Computed values

At the r²SCAN+rVV10 level, diethyl disulfide adsorbed on clean TiN (100) facet (1.16 nm² surface unit cell) shows a shortest sulfur–titanium distance, from the molecule to the surface of 2.62 Å and a Bader charge of the adsorbate of -0.09 e.